Simulation summary

[PET-OMAD-S+D3(BJ) (machine-learned potential)] Ga6P4SbAs (Cm): bulk modulus = 75 GPa